Calculated properties

formula, space group, system, theory, remark, result
gas-phase ion-pair formation e⁻ + VH(vinyl)3 → VH(vinyl)2⁺ (rearranged) + C2H3⁻ + e⁻, -, -, CCSD(T)//ωB97X-D3(BJ), not checked against measurements; some of this molecule's thresholds have a large triples correction, thermodynamic threshold (T = 0 K) 7.70 eV
In-Ga-O in the amorphous phase (In:Ga at. ratio 1:2), -, "O atom (bonded to 1 In and 2 Ga; 3.08 Å from the defect) at an O vacancy holding one H (charge +1; as H on metal; the missing O was bonded to 2 In and 2 Ga; nearest metals Ga at 1.9 Å, In at 2.1 Å, In at 2.3 Å, Ga at 2.5 Å and Ga at 3.7 Å)", LAK on r²SCAN geometries, such values missed their lab check; a learned potential made the glass; the structure isn't a minimum in HSE06, ¹⁷O quadrupolar coupling constant C_Q 3.61 MHz
bare (100)-oriented germanium surface with asymmetric dimers in a primitive (2×2) pattern, -, "surface Ge atom (bonded to 3 Ge, and to Ge of the adsorbate; 0.4 Å below the adsorbate-free surface's top heavy atom) beside reacted GeCl4 (split into Cl2Ge (on Ge) and 2 × Cl (on Ge)), adsorption density 0.78 nm⁻²", r²SCAN ΔSCF on r²SCAN+rVV10 geometries, "its lab check passed, but had no case like this; a 3p hole stands in for the 3d one; other products may be lower", "Ge 3d5/2 core ionization energy (relative to the vacuum level of the surface with no adsorbate, calibrated using one experimental peak) 33.74 eV; Ge 3d5/2 core-level shift with respect to the substrate line -0.06 eV; initial-state contribution to the Ge 3d5/2 core-level shift relative to the substrate peak -0.08 eV; core-hole screening contribution to the Ge 3d5/2 BE shift relative to the substrate signal 0.02 eV"
a-InGaZnO (In:Ga:Zn = 4:2:3), -, "Ga atom (bonded to 5 O; 3.57 Å from the defect) at an O vacancy (charge 0; the missing O was bonded to 1 In, 1 Ga and 1 Zn; nearest metals Ga at 1.7 Å, Zn at 1.9 Å, In at 2.4 Å, Zn at 3.0 Å and Zn at 3.5 Å)", LAK on r²SCAN geometries, such values missed their lab check; a learned potential made the glass, ⁷¹Ga NMR quadrupolar coupling parameter C_Q 18.9 MHz
bare Ir(111) surface, -, "ordered monolayer of the alcohol C18H38O (R-OH → RO* + ½ H2, R = octadecyl), packing density 5.24 molecules/nm², 1 per supercell", BEEF-vdW on rev-vdW-DF2 geometries, not checked against measurements, work function of the bare surface 5.72 eV
elementary step *SiH3CH3 → *SiH2CH3 + *H on tetragonal-phase MoSi2(110) with mixed Mo/Si termination, -, -, rev-vdW-DF2, this method missed its lab check; an earlier saddle may be higher; the top lies below the separated reactants or products, E_a from the adsorbed reactant 0.01 eV; transition-state energy referenced to the vapour-phase reactant -1.35 eV
(0001) face of beta-Si3N4 with surface densities of 6.0 nm⁻² F and 6.0 nm⁻² NH, -, "Al atom (bonded to O and 2 C, and to F of the surface) of intact adsorbed AlMe2(OiPr), adsorption density 0.67 nm⁻²", r²SCAN ΔSCF on r²SCAN+rVV10 geometries, "not checked against measurements; at best metastable, as a reacted form is lower", "shift in aluminum 2p3/2 binding energy from that of aluminum bonded to O and 2 C in dimethylaluminium isopropoxide vapour -0.96 eV; initial-state part of the Al 2p3/2 shift (relative to Al bonded to O and 2 C in gaseous AlMe2(OiPr)) -0.11 eV; ΔE_FS, final-state contribution to the Al 2p3/2 BE shift relative to Al bonded to O and 2 C in gaseous DMAI -0.85 eV"
dissociation of adsorbed CH2CH into adsorbed CH2 and CH on the Al-terminated Ni2Al3(10-11) surface, -, -, r²SCAN+rVV10//rev-vdW-DF2, not checked against measurements, ΔE_r (each adsorbed species calculated separately) -1.31 eV
"fluorinated monoclinic HfO2(001), with 7.6 bridging F per nm²", -, "Cl atom (bonded to Zr, and to Hf of the surface; one of 2 alike) of intact adsorbed ZrCl4, coverage 0.95 per nm²", r²SCAN+rVV10, "one of several forms of this termination; the surface is metastable, as it has a lower form", r(Cl-Zr) 2.53 Å; Cl–Hf(surf) bond length 2.62 Å; Δz above the uppermost heavy atom of the adsorbate-free surface 1.4 Å
aqueous oxidation of the Si-Sb bond of SiH2(OH)-SbH2 (a cluster model of antimony-doped silicon) by H2O2 with F⁻, -, "nonconcerted oxidation, 3 additional explicit H₂O, 1 M preformed etchant complex", PBE0-D3(BJ)/SMD//B3LYP-D4, this method missed its lab check; the vibrations don't confirm a saddle, Gibbs free energy of TS2 (Si–Sb bond cleavage) relative to the separated reactants at 25 °C 61.2 kJ mol⁻¹
additional Mo atom in BPSG containing three B and two P atoms for every 14 Si atoms, -, "ensemble mean over amorphous models, lowest-energy site in each", HSE06 on r²SCAN geometries, not checked against measurements; the glass is a bond-switching model, charge-state transition level (+3/+2) referenced to the VBM 0.93 eV; charge-state transition level (+2/+1) referenced to the VBM 3.41 eV; charge-state transition level (+1/0) referenced to the VBM 3.64 eV
wurtzite GaN, P63mc, "B on Ga's site next to interstitial F, charge 0, C1 but nearly Cs symmetry, local vibrational mode: the highest of 7, shared by the defect's B and F", RPBE at r²SCAN's lattice, -, mode frequency (harmonic) 1035 cm^-1